DFT results

Q: What does r2SCAN + dilute-defect thermodynamics give for Ca1 Si2 in R-3m (0.2 at.% excess Si) (remark: this method missed its lab check on diffusion in compounds; a lower path may exist)?
A: The effective activation energy of Ca vacancy diffusion along the c axis at 300 °C (formation + migration) is 5.44 eV, the effective activation energy of Si vacancy diffusion along the c axis at 300 °C (formation + migration) is 6.69 eV, the effective activation energy for divacancy-mediated diffusion along the c axis at 300 °C (formation + migration) is 4.72 eV and the E_a,eff for Ca_i-mediated diffusion along [001] at 300 °C (formation + migration) is 7.98 eV.